Computed values

Ca<sub>2</sub>CdCuGa<sub>6</sub> (C222) | PBEsol | formation energy from the elements -0.38 eV per atom
Sc<sub>2</sub>H<sub>2</sub>O<sub>2</sub>SeS (Pm) | DD-RSH-CAM | theoretical energy gap 3.57 eV